Simulation summary

At the r2SCAN meta-GGA level, BaSc2HfO6 (space group #123) (on the lattice of BaAl2HfO6) shows a CBM effective mass of 0.51 mₑ. According to r2SCAN meta-GGA, 8H-silicon carbide (-4.5% uniaxial strain along [0001], other dimensions held) has a CBM effective mass of 0.38 mₑ. In experiments on unstrained SiC (phase not stated), the electron mass is 0.6 m_e (mean value).